Computed values

Fe13Ga9 (space group C2/m) by r2SCAN meta-GGA -> mean Bader charge (Fe) 0.06 e, mean Bader charge (Ga) -0.08 e